Calculations on a neutral Ne atom interacting with a neutral In atom in vacuum (lowest electronic state found, relative to the separated-atom limit) with scalar-relativistic ωB97M-V (remark: not checked against measurements) yield an interaction energy (0.5 Å apart) of 973.6 eV, an interaction energy (0.6 Å apart) of 550.1 eV, an interaction energy (0.7 Å apart) of 329.7 eV, an interaction energy (0.8 Å apart) of 208.2 eV, an interaction energy (0.9 Å apart) of 136.2 eV and an interaction energy (1 Å apart) of 88.78 eV.
Calculations on LaMgAg (space group P-62m) (crystal structure from r2SCAN) with HSE yield a ballistic conductance per area (across the (0001) plane) of 0.597 ×10¹⁵ S/m², a ballistic conductance per area (across the (10-10) plane) of 0.365 ×10¹⁵ S/m², a ballistic conductance per area (across the (11-20) plane) of 0.370 ×10¹⁵ S/m² and a ballistic conductance per area (across the (10-11) plane) of 0.553 ×10¹⁵ S/m².
With r²SCAN + a Boltzmann size-effect model, we obtain for theta-CuGa2 (space group P4/mmm) ((100) surface orientation, [010] transport direction, no grain boundaries, purely diffuse surface scattering) (remark: not checked against measurements; its bulk resistivity comes from a calculation that missed its lab check) a square-wire resistivity at 295 K (5 nm wide) of 18.0 μΩ cm, a square-wire resistivity at 295 K (10 nm wide) of 12.3 μΩ cm and a square-wire resistivity at 295 K (20 nm wide) of 9.34 μΩ cm.
Calculations on gaseous AlH(NEtMe)⁺ (singlet, cation of: (ethylmethylamido)hydridoaluminium) with ωB97X-D3(BJ) yield a Al-H distance (center to ligand) of 1.546 Å, a Al-N distance of 1.722 Å and a H-Al-N angle of 165 degrees.
With ωB97M-V//r²SCAN+rVV10, we obtain for MoO2Cl2 adsorbed on a full inhibitor layer of CF3COOH (bound by CF3COOH + OH* → C2O2F3* + H2O; 3.6 per nm²), less one molecule per cell, on OH-terminated amorphous Al2O3 (7.2 OH nm⁻²) (1.11 nm² supercell) (remark: not checked against measurements; one patch of a glass that a learned potential made; the slab has a lower form) a molecular adsorption energy (negative if bound) of -1.13 eV.
Calculations on pyridine adsorbed on bare α-quartz SiO2(0001), closed by siloxane bridges (intact molecule, surface coverage 0.70 nm^-2) with RPBE-D3//r²SCAN+rVV10 (remark: not checked against measurements) yield an adsorption energy (negative if bound) of -0.38 eV.
Calculations on interstitial Fe in BN (space group F-43m) with HSE (remark: a lower state may be missing; this method missed its lab check on levels) yield a zero phonon line (electron capture at charge +2) of 3.45 eV, a relaxation energy (electron capture at charge +2) of 0.64 eV, a mean phonon energy (electron capture at charge +2) of 134 meV, a lower bound on the Huang Rhys factor (electron capture at charge +2) of 4.8, a classical barrier to nonradiative capture (electron capture at charge +2) of 3.05 eV and an emission peak if radiative (electron capture at charge +2) of 2.80 eV.
With PBE0-D3(BJ)//ωB97X-D3(BJ), we obtain for the gas-phase dissociative electron attachment e⁻ + Co(NH2)(chd) → Co(NH2)⁻ + chd (chd: 1,3-cyclohexadiene) (remark: not checked against measurements; a ground state's spin is unsure) a thermochemical threshold energy at 0 K of 0.99 eV.
Calculations on the second intermediate in the aqueous cleavage of the Y-O bond of Y(OH)2(H2O)-OY(OH)2(H2O) (a cluster model of Y2O3) by HF with H3O⁺ (3 further explicit waters, etchant at 1 mol/L, its parts already together, a path on which the metal first binds the new group; at this point: with the bond whole and a new group other than water on the metal) with B3LYP-D4/C-PCM yield a Y-O distance (bond to the leaving group) of 2.518 Å, a Y-F distance (new bond) of 2.093 Å and an angle between the new bond and the bond to the leaving group of 169 degrees.
With ωB97M-V//ωB97X-D3(BJ), we obtain for the gas-phase dissociation TiCl4(PMe3)⁻ → TiCl4⁻ + PMe3 (remark: not checked against measurements; far from the other functionals) a dissociation energy at 0 K of 0.53 eV.
Calculations on the gas-phase reaction BiH2(NCO) → BiH + HNCO with r²SCAN-D4//PBE0-D3(BJ) (remark: not checked against measurements; the products need a change of spin) yield an activation enthalpy at 298 K (one step) of 141.8 kJ/mol.
Calculations on a pseudomorphic V film on the bare MgO(100) surface with GGA-PBEsol (remark: the same calculation in r2SCAN+rVV10 missed its lab check on wetting) yield an energy per atom to add monolayer 1 from the unstrained bulk metal (negative if it wets) of 2.50 eV and a change in surface energy from the first monolayer, against the bulk metal of 4.55 J/m².
Calculations on the gas-phase reaction Si(OH) → Si + OH with PBE0-D3(BJ) yield a Si-O distance to the leaving ligand in the reactant of 1.650 Å, a total Wiberg-Mayer bond order to the leaving ligand of 1.06, a relaxed force constant of the bond that breaks of 447 N/m, a Bader charge on the leaving ligand in the reactant of -0.83 e and an electronic dissociation energy to unrelaxed fragments of 489 kJ/mol.
Calculations on Al substituting for Co at the coincidence interface of Si-terminated CoSi2(111) with Ti(0001) (area per solute 0.86 nm², surface cell ratio 7:12, relative rotation 10.9°, residual Ti strain -2.2% / -2.2%) with r²SCAN (remark: this method missed its lab check; an idealized interface, with no sites tried inside the Ti; the partner has distorted; the fracture surfaces are metastable; the host has moments that may be an artifact; the interface was relaxed in a higher electronic state; the conductor would break within itself first) yield a Rice-Wang change in the work of separation per solute atom (negative if embrittling) (solute on the Ti fracture surface) of -1.61 eV and a change in the work of separation per area (solute on the Ti fracture surface) of -0.30 J/m².
With GGA-PBEsol, we obtain for polar orthorhombic (Pca21) Hf0.5Zr0.5O2 with uncompensated vacancies on 3.12% of the O sites ((001) film at +2% biaxial strain, one quasi-random Hf16Zr16O62 cell, single domain, axis 1 the long one and 3 along the polarization as counted from fluorite) (remark: not checked against measurements) an elastic constant C44 of 82 GPa, an elastic constant C55 of 75 GPa and an elastic constant C66 of 108 GPa.
With r²SCAN+rVV10, we obtain for a shorted FeCAP made of (001)-oriented Pca21 Hf0.5Zr0.5O2 and (111)-oriented, titanium-terminated TiC electrodes (8 cation planes thick, ordered alloy, rock-salt TiC strained to fit the film, abrupt single-domain model, polarization counted from cubic fluorite, at the interface that the polarization points toward) (remark: not checked against measurements; the film became distorted at an interface; the film reconstructed here) an areal density of contacts from the film's Zr to the electrode's Ti of 13.9 per nm², a shortest length of contacts from the film's Zr to the electrode's Ti of 2.99 Å and a mean length of contacts from the film's Zr to the electrode's Ti of 3.42 Å.
With r²SCAN-D4//ωB97X-D3(BJ), we obtain for the gas-phase DEA reaction MoOCl(OH) + e⁻ → MoCl(OH)⁻ + O (remark: not checked against measurements) a thermochemical threshold energy at 0 K of 5.36 eV.
With RPBE on rescaled rev-vdW-DF2 geometries, we obtain for Ti in place of one Si atom in the top plane of the Si-terminated tetragonal WSi2(112) surface (remark: the same calculation in rev-vdW-DF2 missed its lab check on pure metals) a substitution energy (Ti taken from solid Ti, Si returned to solid Si) of -0.10 eV and a segregation energy (from the like site 4.4 Å deep, negative if this site is favored) of -0.71 eV.
With optB88-vdW//rev-vdW-DF2, we obtain for the reaction Si(CH3)2(OH)* → Si(CH3)2* + OH* on Ru(0001) (remark: the same calculation in rev-vdW-DF2 missed its lab check) an activation barrier from the adsorbed reactant of 0.78 eV.
Calculations on oxygen vacancy near the a-Al2O3/a-InGaZn4O7 interface (1.9 Å deep in the a-Al2O3 layer measured from interface 1, bonded to 4 Al) with HSE (remark: one site in one model) yield a net spin moment (charge state 0) of 0.00 μB and a shortest distance across the vacancy, Al-Al (charge state 0) of 2.51 Å.
With ωB97M-V//ωB97X-D3(BJ), we obtain for the gas-phase DEA reaction InCl2(NSi2H6) + e⁻ → InCl(NSi2H6)⁻ + Cl (remark: not checked against measurements) a thermochemical threshold energy at 0 K of 0.55 eV.
Calculations on an O atom (neighbours Ga at 1.84 Å (which has 4 O), Ga at 1.86 Å (3 O), Zn at 2.02 Å (4 O); 3.1 Å from the defect) at an O vacancy (charge +1; the missing O was bonded to 2 Ga and 1 Zn; nearest metals Ga at 1.7 Å, Ga at 2.9 Å, Zn at 3.0 Å, Ga at 3.0 Å and Ga at 3.7 Å) in amorphous GaZnO_x (Ga/Zn = 1/1) with HSE06 on r²SCAN geometries (remark: not checked against measurements; a learned potential made the glass; this form is never the stable one in HSE06) yield an isotropic ¹⁷O hyperfine coupling of -74.0 MHz, a principal ¹⁷O hyperfine value (smallest in size) of -63.3 MHz, a principal ¹⁷O hyperfine value (middle in size) of -63.6 MHz and a principal ¹⁷O hyperfine value (largest in size) of -95.2 MHz.
With transition-state theory on HSE06-D3(BJ)//r²SCAN+rVV10, we obtain for the reaction C5H7O2* + H2 → Hacac + H* at a full inhibitor layer of acetylacetone (enol) (bound by Hacac + OH* → C5H7O2* + H2O; 2.0 per nm²) on OH-terminated amorphous TiO2 (4.1 OH nm⁻²) (supercell area 1.46 nm², p_gas = 10 Pa) (remark: r2SCAN+rVV10 missed its lab check on layers' densities and losses; one patch of a glass that a learned potential made; the loss may only thin the layer) a log10 of the net rate per site in s⁻¹, ignoring competing reactions (150 °C) of -17.3, a log10 of the net rate per site in s⁻¹, ignoring competing reactions (250 °C) of -12.5, a log10 of the net rate per site in s⁻¹, ignoring competing reactions (350 °C) of -9.4 and a log10 of the net rate per site in s⁻¹, ignoring competing reactions (450 °C) of -7.4.
With r²SCAN, we obtain for the C interstitial at the Σ5 (310)[001] symmetric tilt GB of CsCl-structured NiAl (boundary loaded with 3.86 solute atoms per nm²) a shortest C-Ni distance of 2.06 Å, a shortest C-Al distance of 2.24 Å and an expansion normal to the boundary, relative to the clean one of 0.08 Å.